DFT results

1. InSb (F-43m) with Sn replacing 3.12% of the In atoms (4.5×10²⁰ cm⁻³), periodic array of neutral dopants, at the undoped r2SCAN+rVV10 lattice, no spin-orbit coupling: TASK on r²SCAN geometries (remark: not checked against measurements; the Fermi level is uncertain; the sampled k-points may miss some valleys) Fermi level above the conduction band edge 1.019 eV